Calculated properties

HSE06-D3(BJ)//r²SCAN+rVV10 gives the reaction PH2* → PH* + H* (decomposition of an adsorbed fragment; the group's H moves to a surface Si atom that is two bonds from its site, and its P atom bonds to a surface Si atom that is two bonds from its site) at the two atoms of one dimer (Si-PH2 and Si-H) on otherwise clean 2×1-reconstructed Si(001) under an in-plane strain of −3.0% (lateral cell area of 2.22 nm²) (remark: r2SCAN+rVV10 missed its lab check on barriers; a bare dimer is flat rather than buckled in some state) an activation energy E_a of 1.02 eV and an activation energy of the reverse reaction of 1.31 eV.

HSE06-D3(BJ)//r²SCAN+rVV10 predicts that the reaction Si-H* + RuCp2 → Si-Ru(C5H5)* + CpH (RuCp2 = bis(cyclopentadienyl)ruthenium) on 4H-SiC(0001) surface with each outermost Si atom capped by a single H (slab cell with a surface area of 0.98 nm²) (remark: r2SCAN+rVV10 missed its lab check on barriers; a higher saddle may lie on the way; on the hexagonally stacked one of this polytype's two terraces) has an energy barrier with respect to the adsorbed state of 3.18 eV and a TS energy relative to separated reactants of 2.65 eV.

HSE06-D3(BJ)//r²SCAN+rVV10 gives the reaction Hf(NEtMe)4 → HfC12H32N4(H)* (in which the surface's O-H bond parts, with what it took from the surface in brackets; Hf(NEtMe)4 = tetrakis(ethylmethylamido)hafnium) at a full inhibitor layer of bis(dimethylamino)dimethylsilane (bound by SiMe2(NMe2)2 + H* → SiC4H12N* + C2H7N; 1.7 per nm²), less one molecule per cell, on a-HfO₂ (6.7 OH/nm²) (slab cell with a surface area of 1.19 nm²) (remark: not checked against measurements; crowded by its periodic images; one patch of a glass that a learned potential made) an energy barrier with respect to the adsorbed state of 0.12 eV.

r²SCAN+rVV10 gives the reaction N-H* + RuCp2 → N-Ru(C5H5)* + CpH (RuCp2 = bis(cyclopentadienyl)ruthenium) on β-Si3N4(0001) with 6.0 OH and 6.0 NH per nm² (1.50 nm² cell) (remark: this method missed its lab check on barriers; a higher saddle may lie on the way; a lower path may exist; a structure isn't fully relaxed; the slab has a lower form) an energy barrier with respect to the adsorbed state of 2.82 eV and a TS energy relative to separated reactants of 2.13 eV.

rev-vdW-DF2//r²SCAN+rVV10 gives the reaction O-H* + O-AlMe2* → (O)2AlMe* + CH4 (later ligand exchange; following O-H* + AlMe3 → O-AlMe2* + CH4; the grafted Al is bonded to one O and one OH of the surface) on a-SiO₂ with 4.1 OH/nm² (lateral cell area of 1.45 nm²) (remark: r2SCAN+rVV10 missed its lab check on barriers; a higher saddle may lie on the way; one patch of a glass that a learned potential made) an activation energy E_a of 0.55 eV and a barrier for the back reaction of the adsorbed products of 1.55 eV.

RPBE//r²SCAN+rVV10 gives the reaction SiH3CH3(g) → SiH2CH3* + H* (dissociative adsorption) at the two atoms of one dimer (bare Si and bare Si) on clean Si(001)-2x1, one Ge in the nearest non-bonded like site of the top layer (lateral cell area of 2.36 nm²) (remark: r2SCAN+rVV10 missed its lab check on barriers) an activation energy with respect to the adsorbed reactant of 0.25 eV, a transition state energy with respect to the isolated reactants of 0.29 eV, an activation energy of the reverse reaction of 1.92 eV and an E_a,overall (largest energy increase from any state to a later one) of 0.29 eV.

optB88-vdW//r²SCAN+rVV10 gives the reaction [C4H12NSi]* + Mo(PhEt)2 → [C4H12NSi]Mo(PhEt)* + PhEt (Mo(PhEt)2 = bis(ethylbenzene)molybdenum) at a full inhibitor layer of bis(dimethylamino)dimethylsilane (bound by SiMe2(NMe2)2 + H* → SiC4H12N* + C2H7N; 1.8 per nm²) on amorphous Al2O3 with 7.2 OH per nm² (1.11 nm² cell) (remark: not checked against measurements; crowded by its periodic images; from a constrained structure, not a true saddle; one patch of a glass that a learned potential made; the slab has a lower form) an energy barrier with respect to the adsorbed state of 2.08 eV.

rev-vdW-DF2//r²SCAN+rVV10 predicts that the reaction [C5H7O2]* + MoOF4 → F* + [C5H7O2]MoOF3* at a full inhibitor layer of acetylacetone (enol) (bound by Hacac → C5H7O2* + ½ H2; 3.4 per nm²) on bare TiN(100) (1.78 nm² cell) (remark: not checked against measurements; its electronic state is in doubt; the adsorbed precursor is ionized, so this holds only at about one per cell) has an energy barrier with respect to the adsorbed state of 1.72 eV.

rev-vdW-DF2//r²SCAN+rVV10 gives the reaction SnH3* → SnH* + H2(g) (elimination from an adsorbed fragment; the group's H leaves with one of its own H atoms) at the two atoms of one dimer (Ge-SnH3 and Ge-H) on otherwise H-saturated Ge(001)(2×1) (lateral cell area of 2.56 nm²) (remark: not checked against measurements; a higher saddle may lie on the way; a lower path may exist; the surface rearranged as it relaxed) an activation energy E_a of 1.21 eV and a barrier for the back reaction of the adsorbed products of 0.94 eV.

RPBE//r²SCAN+rVV10 predicts that the etch step *PtF5 + *F → PtF6(g) (the Pt is an adatom, and takes F from the terrace) on Pt(111) with 8.4×10¹⁴ F/cm² on its terrace (A = 1.07 nm² per surface cell) (remark: not checked against measurements; its electronic state is in doubt) has an activation barrier relative to the initial state of 0.75 eV and an E_TS − E_products(ads) of 1.19 eV.

r²SCAN+rVV10 predicts that the etch step F2(g) → F (on 1 O and 1 Zr) + F (on 1 Zr) (F2 breaking its F-F bond) on clean monoclinic ZrO₂(1̄11) surface (1.33 nm² slab model) (remark: not checked against measurements; no saddle was found) has an energy barrier measured from the path's initial state of 0.00 eV.

rev-vdW-DF2//r²SCAN+rVV10 predicts that the reaction O-ZnEt* + H2O → O-Zn(OH)* + C2H6 (co-reactant's ligand exchange; following O-H* + ZnEt2 → O-ZnEt* + C2H6; the grafted Zn is bonded to one O and one OH of the surface) on hydroxylated bixbyite In2O3(111), with 3.4 bridging OH per nm² (1.78 nm² cell) (remark: r2SCAN+rVV10 missed its lab check on barriers) has an activation energy with respect to the adsorbed reactant of 1.35 eV, a transition state energy with respect to the isolated reactants of 0.43 eV and a barrier for the back reaction of the adsorbed products of 0.93 eV.

rev-vdW-DF2//r²SCAN+rVV10 predicts that the reaction AlEt3 → C6H14Al* + H* (by C-H scission; AlEt3 = triethylaluminium) on bare molybdenum(110) (slab cell with a surface area of 1.12 nm²) (remark: r2SCAN+rVV10 missed its lab check on barriers; a lower path may exist) has an energy barrier with respect to the adsorbed state of 0.41 eV and a TS energy relative to separated reactants of -1.85 eV.